{"formula": "CuHg2AlSe4", "sg": "I-42m, tetragonal", "xc": "PET-OMat-S (machine-learned potential)", "remark": "without LO-TO splitting", "highest zone-center phonon [cm⁻¹]": 319}